| formula | space group | method | calculated band gap [eV] |
|---|---|---|---|
| Zr6CI12 | R-3 | HSE | 0.62 |
| Mn$_2$GeTe$_3$ | Pmn2$_1$ | HSE | 0.83 |